Calculated properties

Formula  Space group  Functional  D(E$_{F}$) [per eV per atom]
Na$_{3}$AgGe  Cmcm, no. 63  r²SCAN  0.12